Simulation summary

[r2SCAN+D3(BJ)] PbHgTe2, sheet, two layers, parallel, Te over Hg: length of lattice vector a = 4.558 Å, mean NN distance = 2.890 Å, vertical distance between the top and bottom atoms = 13.91 Å, vertical separation of the two layer centers = 8.568 Å
[SevenNet-0 (machine-learned potential)] BaSrO4 (Pmmn), 2 + 2 superlattice: arithmetic mean of the Voigt and Reuss shear moduli = 36.54 GPa, E_Hill = 92.89 GPa, polycrystalline Poisson's ratio ν (Hill average) = 0.271, isotropic aggregate VP = 4.813 km/s, transverse acoustic velocity vT in polycrystalline form = 2.697 km/s, θD from elastic constants = 355.2 K
[r2SCAN+D3(BJ)] Bi2SeTe2, 2D slab, 2L, parallel, top-layer Te over bottom-layer Se (remark: doubtful): IP = 6.01 eV
[PBE+D3(BJ)] TiSeTe, 2D slab, bilayer, parallel stacking, Se over Se (remark: doubtful): electron work function = 4.74 eV
[r2SCAN+rVV10] MoWSSe3 (P3m1), 2 + 2 superlattice: mh* (harmonic average over directions) = 0.829 m0
[LAK] TaNbRe2 (C2/m): formation energy from the elements = -0.27 eV/atom
[PBEsol] layered perovskite Ta2SrLi2O7 (I4/mmm, tetragonal): mh* (harmonic average over directions) = 1.504 m0
[PBEsol] FeCoPdNi (Pmmm): density of states within about 0.4 eV of the Fermi energy = 0.822 states/eV per atom, degree of spin polarisation around EF = -53.20 %, maximum spin magnetic moment on a single atom = 2.851 μ_B
[r2SCAN] WSeTe, sheet (remark: doubtful): E_vac − E_CBM = 3.18 eV
[PBE] hexagonal Cu2MgSi (P63/mmc, hexagonal): formation energy from the elements = -0.03 eV/atom
[optB88-vdW] orthorhombic MgSrCa2Si2 (Pmc21, orthorhombic), SL with (m, n) = (1, 1) (remark: doubtful: the gap is so narrow that the bands may be inverted): mh* (harmonic average over directions) = 0.308 m0
[r2SCAN+rVV10] trigonal Cd4TeSSe2 (P3m1, trigonal), SL with (m, n) = (1, 1) (remark: doubtful: it includes the strain energy of another functional's geometry): formation energy from the elements = -0.66 eV/atom